Relaxed structures from a DFT study of YCp3 adsorbed on hydroxylated α-Al2O3(0001), with 15.3 bridging OH per nm²

They can include metastable forms and reference structures, such as a clean host or a free molecule. Learned potentials proposed many of the starting structures, and made any amorphous part.

A slab (Al49C15H36O84Y), relaxed in r2SCAN+rVV10 with the first 35 atoms held:
185
Lattice="12.5758 0 0 -6.2879 10.891 0 0 0 28" pbc="T T F"
Al 0.001 0 5
Al 8.085 1.556 5
Al 3.594 3.112 5
Al -0.897 4.668 5
Al 7.187 6.224 5
Al 2.696 7.78 5
Al -1.796 9.335 5
O 11.002 0.59 5.137
O 1.299 1.069 5.137
O 3.871 1.453 5.137
O 6.511 2.146 5.137
O 9.383 2.625 5.137
O -0.621 3.009 5.137
O 2.019 3.702 5.137
O 4.892 4.181 5.137
O 7.464 4.565 5.137
O -2.472 5.258 5.137
O 0.401 5.737 5.137
O 2.972 6.121 5.137
O 5.612 6.814 5.137
O -4.091 7.293 5.137
O -1.519 7.677 5.137
O 1.121 8.369 5.137
O 3.994 8.848 5.137
O 6.565 9.233 5.137
O -3.37 9.925 5.137
O -0.498 10.404 5.137
O 2.074 10.789 5.137
Al 5.391 1.038 6.002
Al 0.899 2.594 6.002
Al 8.984 4.149 6.002
Al 4.492 5.705 6.002
Al 0.001 7.261 6.002
Al -4.49 8.817 6.002
Al 3.594 10.373 6.002
Al 2.696 0.519 6.281
Al 10.78 2.075 6.281
Al 6.289 3.632 6.281
Al 1.797 5.187 6.28
Al -2.694 6.742 6.282
Al 5.391 8.298 6.281
Al 0.899 9.854 6.28
O 4.275 0.066 7.28
O 6.789 0.56 7.279
O 9.598 0.933 7.278
O -0.215 1.621 7.28
O 2.298 2.115 7.277
O 5.107 2.489 7.279
O 7.867 3.177 7.282
O 10.381 3.671 7.278
O 0.614 4.045 7.278
O 3.377 4.734 7.279
O 5.891 5.227 7.278
O 8.699 5.6 7.28
O -1.115 6.289 7.281
O 1.399 6.782 7.277
O 4.208 7.156 7.279
O 6.971 7.845 7.281
O -3.092 8.339 7.278
O -0.283 8.713 7.279
O 2.479 9.401 7.28
O 4.993 9.894 7.277
O -4.774 10.268 7.279
Al 3.594 3.112 8.148
Al 2.696 7.777 8.149
Al -1.796 9.335 8.149
Al 8.087 1.555 8.151
Al -0.898 4.666 8.152
Al 7.188 6.222 8.154
Al -6.285 10.889 8.151
Al 5.386 1.041 8.611
Al 0.896 2.594 8.61
Al 8.979 4.151 8.613
Al 4.491 5.706 8.611
Al -0.004 7.261 8.611
Al -4.493 8.817 8.614
Al 3.594 10.373 8.608
O 8.361 0.121 9.46
O 11.188 0.478 9.464
O 1.113 0.964 9.465
O 3.867 1.676 9.463
O 6.691 2.032 9.477
O 9.197 2.519 9.465
O -0.622 3.233 9.462
O 2.202 3.591 9.463
O 4.705 4.076 9.463
O 7.46 4.788 9.466
O -2.289 5.146 9.469
O 0.214 5.633 9.466
O 2.97 6.343 9.462
O 5.797 6.702 9.467
O 8.3 7.188 9.469
O -1.521 7.902 9.462
O 1.306 8.255 9.464
O 3.808 8.742 9.464
O 6.564 9.456 9.464
O -3.185 9.815 9.47
O -0.684 10.303 9.465
Al 2.695 0.518 10.389
Al 10.783 2.074 10.384
Al 6.286 3.631 10.395
Al 1.796 5.184 10.385
Al -2.692 6.743 10.394
Al 5.393 8.296 10.389
Al 0.9 9.854 10.373
Al 12.554 0.02 10.722
Al 8.067 1.577 10.722
Al 3.569 3.132 10.714
Al -0.921 4.689 10.724
Al 7.166 6.244 10.727
Al 2.674 7.793 10.718
Al -1.814 9.354 10.719
O 6.955 0.441 11.631
O 9.611 1.094 11.559
O -0.423 1.541 11.626
O 2.436 2.004 11.597
O 5.103 2.666 11.578
O 7.67 3.1 11.622
O -2.045 3.553 11.608
H 8.42 3.72 11.646
O 0.621 4.213 11.568
O 3.169 4.653 11.623
O 6.035 5.114 11.609
H 3.925 5.265 11.644
O 8.707 5.77 11.572
O -1.32 6.208 11.628
O 1.554 6.668 11.619
O 4.214 7.323 11.566
O 6.76 7.765 11.629
O -2.934 8.227 11.614
O -0.264 8.883 11.555
O 2.286 9.328 11.61
O 5.133 9.783 11.603
H 3.052 9.928 11.582
O -4.768 10.435 11.569
O -2.214 10.88 11.63
H 4.821 0.613 11.651
H 0.329 2.156 11.651
H -0.568 6.823 11.66
H 7.511 8.382 11.658
H 7.42 0.116 12.408
H 2.796 1.749 12.449
H -1.655 3.268 12.438
H 1.973 6.362 12.428
H 9.82 1.288 12.472
H 5.199 2.982 12.478
H 0.782 4.472 12.474
H 6.384 4.852 12.464
H 8.875 6.019 12.481
H 4.393 7.559 12.476
H -2.56 7.947 12.454
H -0.096 9.143 12.46
H 5.491 9.517 12.453
H -4.611 10.683 12.48
H 6.825 2.524 13.621
H -1.762 9.762 13.682
H 2.781 10.107 13.71
H 4.358 1.525 14.096
H 0.334 8.136 14.295
C 6.328 2.458 14.584
H 9.303 1.74 14.671
C -1.433 9.462 14.67
C 2.761 10.411 14.749
C 5.026 1.943 14.837
C -0.331 8.625 14.996
C 9.193 0.837 15.255
Y 6.677 0.157 15.836
C 6.871 2.87 15.819
H 2.533 8.465 15.793
C 2.649 9.536 15.851
C -2.052 9.847 15.876
H 7.847 3.303 15.966
H -2.921 10.479 15.961
C 4.788 2.019 16.224
C -0.269 8.515 16.4
C 9.132 0.775 16.661
H 3.888 1.719 16.738
C 5.941 2.572 16.834
C -1.322 9.289 16.947
H 0.451 7.943 16.965
C 2.673 10.306 17.03
H 9.215 1.61 17.34
H 6.06 2.781 17.889
H -1.559 9.386 17.998
H 2.619 9.924 18.041

A slab (Al49C15H36O84Y), relaxed in r2SCAN+rVV10 with the first 35 atoms held:
185
Lattice="12.5758 0 0 -6.2879 10.891 0 0 0 28" pbc="T T F"
Al 0.001 0 5
Al 8.085 1.556 5
Al 3.594 3.112 5
Al -0.897 4.668 5
Al 7.187 6.224 5
Al 2.696 7.78 5
Al -1.796 9.335 5
O 11.002 0.59 5.137
O 1.299 1.069 5.137
O 3.871 1.453 5.137
O 6.511 2.146 5.137
O 9.383 2.625 5.137
O -0.621 3.009 5.137
O 2.019 3.702 5.137
O 4.892 4.181 5.137
O 7.464 4.565 5.137
O -2.472 5.258 5.137
O 0.401 5.737 5.137
O 2.972 6.121 5.137
O 5.612 6.814 5.137
O -4.091 7.293 5.137
O -1.519 7.677 5.137
O 1.121 8.369 5.137
O 3.994 8.848 5.137
O 6.565 9.233 5.137
O -3.37 9.925 5.137
O -0.498 10.404 5.137
O 2.074 10.789 5.137
Al 5.391 1.038 6.002
Al 0.899 2.594 6.002
Al 8.984 4.149 6.002
Al 4.492 5.705 6.002
Al 0.001 7.261 6.002
Al -4.49 8.817 6.002
Al 3.594 10.373 6.002
Al 2.696 0.519 6.281
Al 10.78 2.075 6.28
Al 6.288 3.631 6.281
Al 1.797 5.187 6.281
Al -2.694 6.743 6.282
Al 5.39 8.298 6.281
Al 0.898 9.854 6.281
O 4.275 0.066 7.281
O 6.789 0.559 7.277
O 9.597 0.933 7.278
O -0.216 1.621 7.28
O 2.298 2.115 7.278
O 5.106 2.489 7.279
O 7.869 3.178 7.28
O 10.382 3.671 7.279
O 0.615 4.045 7.277
O 3.377 4.733 7.281
O 5.891 5.227 7.278
O 8.7 5.6 7.28
O -1.115 6.288 7.282
O 1.399 6.783 7.279
O 4.208 7.157 7.279
O 6.97 7.844 7.281
O -3.092 8.338 7.279
O -0.284 8.711 7.28
O 2.479 9.4 7.281
O 4.992 9.894 7.277
O -4.774 10.267 7.278
Al 8.085 1.555 8.148
Al -0.895 4.667 8.149
Al -6.285 10.889 8.149
Al 3.596 3.11 8.152
Al 7.188 6.223 8.151
Al 2.695 7.778 8.152
Al -1.795 9.334 8.154
Al 5.386 1.036 8.614
Al 0.899 2.592 8.61
Al 8.98 4.151 8.611
Al 4.489 5.706 8.611
Al -0.003 7.263 8.614
Al -4.492 8.816 8.613
Al 3.589 10.372 8.611
O 8.359 0.121 9.463
O 11.185 0.474 9.467
O 1.115 0.961 9.462
O 3.868 1.678 9.465
O 6.694 2.036 9.465
O 9.199 2.52 9.464
O -0.621 3.235 9.46
O 2.202 3.59 9.468
O 4.705 4.076 9.466
O 7.462 4.788 9.465
O -2.292 5.143 9.475
O 0.215 5.632 9.465
O 2.971 6.346 9.464
O 5.796 6.701 9.467
O 8.299 7.186 9.468
O -1.522 7.898 9.467
O 1.304 8.258 9.47
O 3.807 8.745 9.468
O 6.563 9.454 9.463
O -3.187 9.812 9.469
O -0.685 10.297 9.466
Al 2.698 0.516 10.393
Al 10.783 2.073 10.376
Al 6.286 3.63 10.385
Al 1.8 5.187 10.386
Al -2.695 6.741 10.397
Al 5.39 8.297 10.387
Al 0.897 9.853 10.395
Al 12.559 0.016 10.717
Al 8.065 1.572 10.714
Al 3.57 3.131 10.724
Al -0.917 4.687 10.718
Al 7.164 6.244 10.721
Al 2.673 7.803 10.724
Al -1.819 9.355 10.727
O 6.928 0.451 11.593
O 9.606 1.099 11.567
O -0.413 1.549 11.601
O 2.44 2.002 11.607
H 0.349 2.154 11.629
O 5.112 2.659 11.572
O 7.668 3.102 11.617
O -2.033 3.546 11.617
H 8.417 3.722 11.646
O 0.621 4.215 11.575
O 3.17 4.654 11.628
O 6.035 5.112 11.606
H 3.924 5.268 11.649
O 8.698 5.772 11.586
O -1.319 6.205 11.627
O 1.55 6.667 11.612
O 4.214 7.326 11.57
O 6.764 7.765 11.626
O -2.946 8.222 11.611
H 7.519 8.378 11.65
O -0.277 8.88 11.573
O 2.272 9.323 11.631
O 5.152 9.78 11.625
O -4.769 10.437 11.571
O -2.221 10.877 11.626
H 4.82 0.601 11.654
H -0.571 6.826 11.657
H 3.02 9.944 11.652
H -1.592 3.229 12.411
H 6.42 4.836 12.44
H 1.951 6.388 12.438
H 5.581 9.468 12.427
H 7.237 0.195 12.465
H 9.751 1.357 12.478
H 2.804 1.726 12.451
H 5.251 2.915 12.484
H 0.782 4.517 12.468
H 8.823 6.082 12.485
H 4.38 7.592 12.474
H -2.581 7.959 12.46
H -0.114 9.125 12.485
H -4.609 10.682 12.483
H 7.419 2.123 13.591
H -2.148 5.047 13.638
H 11.547 0.652 13.662
H 2.49 10.754 14.207
H 0.145 2.952 14.311
H 7.874 4.833 14.453
C 7.577 1.717 14.583
C 11.692 1.009 14.672
C -2.486 4.98 14.664
C 8.301 0.537 14.909
C -0.252 2.234 15.015
C 8.74 4.895 15.097
C 7.099 2.273 15.787
Y 9.794 2.553 15.793
C -1.672 5.047 15.812
H -0.596 5.124 15.816
C 11.377 0.337 15.869
H 6.512 3.174 15.877
H 4.607 10.267 15.943
C 8.284 0.391 16.311
C -0.202 2.321 16.42
C 8.731 4.886 16.505
C 7.557 1.477 16.856
C -2.5 4.961 16.949
H 2.448 10.482 16.876
C 11.769 1.154 16.951
H 0.223 3.128 16.999
H 7.858 4.839 17.139
H 7.344 1.634 17.905
H 11.675 0.909 18
H -2.176 5.003 17.98
